monoclinic Ag2 Al6 Ga1(1 0 0) slab [C2/m, #12], 8.5 Å film by WC → density of states within about 0.2 eV of the Fermi level 0.389 states/eV per atom
rhombohedral Ir3 Ru1(11-20) slab [R-3m, #166], 6.7 Å film by r²SCAN → density of states within about 0.2 eV of the Fermi level 1.359 states/eV per atom
tetragonal Co4 Ni5 [I4/mmm, #139] by r²SCAN → density of states within about 0.2 eV of the Fermi level 0.901 states/eV per atom, spin polarisation near the Fermi level -70.10 %, largest spin moment on one atom 1.972 μB
Co3Ag3Cu [R3m], (11-20) surface, 4.0 Å film by r²SCAN → density of states within about 0.2 eV of the Fermi level 0.411 states/eV per atom, largest spin moment on one atom 2.095 μB
Co4Cu [I4/m] by GAM → density of states within about 0.2 eV of the Fermi level 0.959 states/eV per atom, spin polarisation near the Fermi level -72.60 %, largest spin moment on one atom 1.810 μB
tetragonal Au4 La1(0 0 1) slab [I4/mmm, #139], 7.2 Å film by HSE → density of states within about 0.2 eV of the Fermi level 0.350 states/eV per atom
orthorhombic In2 Mg1 Rh3(0 1 0) slab [Cmmm, #65], 6.7 Å film by r²SCAN → density of states within about 0.2 eV of the Fermi level 0.530 states/eV per atom
tetragonal Sn2 Y1 Zn1 [P4/nmm, #129] by HSEsol → density of states within about 0.2 eV of the Fermi level 0.339 states/eV per atom
orthorhombic Nb1 Ni1 Rh1(0 1 0) slab [Amm2, #38], 5.4 Å film by r2SCAN+rVV10 → density of states within about 0.2 eV of the Fermi level 0.964 states/eV per atom
NbRuCo, (11-20) film, about 8 Å thick by GGA-PBEsol → density of states within about 0.2 eV of the Fermi level 0.795 states/eV per atom
tetragonal Hf1 Si1 Ta1 [P4/nmm, #129] by SCAN+rVV10 → density of states within about 0.2 eV of the Fermi level 0.387 states/eV per atom
In1 Ni2 Sc2, film with its surfaces parallel to the (100) planes, about 7 Å thick (on the ordered crystal's own axes) by r²SCAN → density of states within about 0.2 eV of the Fermi level 0.646 states/eV per atom
Sc3As2S, (10-10) film, about 10 Å thick ({211} on the underlying cubic axes), with Bi for the outermost Sc by EV93 → density of states within about 0.2 eV of the Fermi level 0.270 states/eV per atom
cubic Pt3 Rh1(1 1 1) slab [Pm-3m, #221], 6.7 Å film by LDA → density of states within about 0.2 eV of the Fermi level 2.301 states/eV per atom
orthorhombic Al1 Ir1 O4(1 0 0) slab [Cmmm, #65], 12.4 Å film by LDA → density of states within about 0.2 eV of the Fermi level 0.528 states/eV per atom
Mg3HfAu4 [P4/mmm] by r²SCAN → density of states within about 0.2 eV of the Fermi level 0.438 states/eV per atom